Computed values

crystal; functional; remark; result
reaction MoO(Cp)* → Mo(Cp)* + O* on Mo(111); rev-vdW-DF2; -; "Mo-O bond length in the transition state (breaking bond) 2.89 Å; ν‡ (magnitude of the imaginary frequency, fixed slab) 140 1/cm; net Bader charge of the adsorbate at the transition state -0.99 e; ZPE correction to E_a,fwd 0.09 eV"
bond cleavage in MoO₂N* yielding MoON* and O* on the Mo/N-terminated (001) facet of β-phase Mo₂N; rev-vdW-DF2; -; "Mo-O bond length in the transition state (breaking bond) 2.48 Å; ν‡ (magnitude of the imaginary frequency, fixed slab) 148 1/cm; net Bader charge of the adsorbate at the transition state -1.84 e; ZPE correction to E_a,fwd -0.04 eV"
loss of one O atom from adsorbed MoOI₃ to the surface, forming MoI₃* and O*, on Si-terminated MoSi₂(112) in the tetragonal phase; rev-vdW-DF2; "the saddle has no imaginary mode on a rigid slab; further bonds break past the saddle"; "Mo-O bond length in the transition state (breaking bond) 2.81 Å; net Bader charge of the adsorbate at the transition state -2.19 e; ZPE correction to E_a,fwd -0.01 eV"